DFT results

* calcium pyrotantalate [#12], F(O) center, 8j site at (0.23, 0.16, 0.21): r2SCAN with HSE06 band edges number of unpaired electrons (q = +1) 0.00, number of unpaired electrons (q = 0) 1, number of unpaired electrons (q = -1) 0.00
* Zn4(P2S6)3 [#12], Cl(S) center, 8j site at (0.08, 0.35, 0.34): r2SCAN+rVV10 with HSE06 band edges number of unpaired electrons (q = +1) 0.00, number of unpaired electrons (q = 0) 1, number of unpaired electrons (q = -1) 0.00